DFT results

formula; symmetry; system; functional; remark; result
Ag2ZnIn; I4/mmm; (100) surface, 8.3 Å film; r²SCAN+SOC; doubtful: it includes the strain energy of another functional's geometry; specific surface energy 0.8 J m⁻²
PtSe; Fm-3m; -; DFT-PBEsol; -; K0 155 GPa